1. Sr2AuO2I (space group R-3m): DD-r2SCANH with spin-orbit coupling excess of the least direct gap over the band gap by DD-r2SCANH 0.47 eV
2. cubic PZO: r2SCAN+rVV10 mean electron mass 0.30 electron masses
3. SnBiAsTe (space group F-43m, #216): r2SCAN+rVV10 volume 29 Å³ per atom
4. Al2O3: α-Al2O3 with 1 C and 2 Ga added, and 1 Al and 1 O removed, in charge state −1, structure 66447d: PBEsol energy from the start -1.58 eV
5. LaCu2In (space group Fm-3m, #225): PBE energy of formation -0.3 eV per atom
6. NaTl2F4 (space group C2/m): r2SCAN+rVV10 density 7.00 g/cm³, energy above competing phases 43 meV/atom, cohesive energy 3.59 eV/atom
7. ZnGa2S4 (zinc thiogallate) (space group P21/m, #11), (001) slab: r2SCAN+rVV10 ionization potential 6.9 eV
8. Al2TeSe2(100) slab (space group Cc, #9): r2SCAN+rVV10 semilocal ionisation energy 5.24 eV, semilocal electron affinity 3.81 eV
9. Rh electrode separated from the Ge(110) substrate by 1 ZnS planes: PBEsol work of separation 1.60 J/m², pinning slope S 0.19
10. NbON (space group P4/nmm): r2SCAN+D4 net moment 0.0 μB per atom
11. LiGaO2 (lithium gallate) (space group Fd-3m, #227): r2SCAN density 5.14 g/cm³, energy above competing phases 36 meV/atom, cohesive energy 4.68 eV/atom [experiment: LiGaO2 (phase not stated): density 4187 kg/m³ (single crystal, orthorhombic 2mm)]
12. InRhV2O8 (space group C2/m, #12): r2SCAN calculated band gap 1.8 eV
13. Th3Ni4I (space group P-6m2, #187): r2SCAN+rVV10 density 9.72 g/cm³, energy above competing phases 29 meV/atom, cohesive energy 5.57 eV/atom, states at Fermi level 0.68 per eV per atom
14. Ga-containing Si(001) at −1.6% strain in equilibrium with a reservoir of Al at Δμ = −0.43 eV: r2SCAN surface energy 1.41 J/m², clearing potential -0.514 eV, distance to a phase boundary 0.084 eV, segregation energy -1.43 eV
15. Sr3La4Cu7O21 (space group R3, #146), neutral oxygen vacancy (V_O): r2SCAN change of the net moment by a vacancy 0.02 μB
16. Li5Si2BO8 (space group Pc): r2SCAN energy of formation -2.6 eV per atom